Calculated properties

Calculations on the (0001) surface of K3P (P63/mmc) (20.3 Å film) with HSE06@PBE yield an electron affinity of 1.8 eV. With LDA, we obtain for a two-dimensional crystal of Ga2 Se1 Te1 (P6_3mc) (3 layers thick) (remark: doubtful) an electron affinity of 4.0 eV. Calculations on the (110) surface of rock-salt NaCl (Fm-3m) (10.1 Å film) with PBE0@PBE yield an electron affinity of 1.4 eV. In the lab, NaCl (rock salt, Fm-3m) shows an electron affinity of 0.5 eV (single crystal, from lowering of Na work function at Na colloids in NaCl, photoconductivity versus photoemission threshold). Calculations on a two-dimensional crystal of Ge2 S1 Se1 (P2_1/m) (3 layers thick) with optB88-vdW yield an electron affinity of 3.7 eV. With PBEsol, we obtain for the (010) surface of Ge1 O4 Sn1 (P2_1/c) (slab thickness = 9.3 Å) an electron affinity of 6.4 eV. Calculations on the (001) surface of rock-salt magnesium oxide (slab thickness = 6.3 Å) with r2SCAN yield an electron affinity of 1.3 eV. In the lab, MgO (Fm-3m) shows an electron affinity of 0.85 eV. Calculations on a sheet of HfTiAs2Br2 (Pm) (1 layer) with rVV10 (remark: doubtful) yield an electron affinity of 3.9 eV. With PBEsol, we obtain for the (010) surface of Bi1 Ge2 Sb1 Te5 (Cm) (slab thickness = 12.1 Å) an electron affinity of 4.1 eV.